At the r²SCAN+rVV10 level, a substrate-free Hf0.5Zr0.5O2 film with a thickness of 8 cation layers, cut parallel to the (001) plane of the polar Pca21 crystal (polarization along c, alternating Hf and Zr planes, 1×2 supercell, 1 O²⁻ moved from the negative to the positive surface per 53 Å² cell) (remark: not checked against measurements) shows an E_vac(P+ face) − E_vac(P− face) of -0.49 eV.
According to LDA on r²SCAN+rVV10 geometries, a substrate-free HfO2 film with a thickness of 8 cation layers, cut parallel to the (011) plane of the polar Pca21 crystal (polar axis along c, 3 O replaced by NH on each surface per 37 Å² cell) (remark: not checked against measurements; it may have no barrier to the lower form; sensitive to the arrangement of H; only metastable) has an E_vac(P+ face) − E_vac(P− face) of -0.76 eV.
According to r²SCAN+rVV10, a substrate-free ZrO2 film with a thickness of 10 cation layers, cut parallel to the (111) plane of the polar Pca21 crystal (polar axis [001], no adsorbates) (remark: not checked against measurements; it may have no barrier to the lower form; only metastable) has an E_vac(P+ face) − E_vac(P− face) of -3.30 eV.